Simulation summary

We ran r2SCAN meta-GGA on K<sub>6</sub>VBiTe<sub>3</sub> in P6<sub>3</sub>mc, No. 186 and found that its mass per unit volume is 3.26 g/cm³, its energy relative to competing phases is 75 meV atom⁻¹ and its cohesive energy (E<sub>coh</sub>) is 2.64 eV atom⁻¹.

We ran r2SCAN+rVV10 on Rb<sub>3</sub>Mg<sub>2</sub>PbBi<sub>3</sub> in Cmme, No. 67 and found that its calculated smallest direct band-gap energy E<sub>g</sub>,dir is 0.54 eV.